Computed values

| Formula | Space group | Case | Theory | Formation energy [eV] |
|---|---|---|---|---|
| LiCaP | P31m | neutral P vacancy (next to 3 Ca and 6 Li), 27-atom cell, from the pure elements | GGA-PBEsol | 4.16 |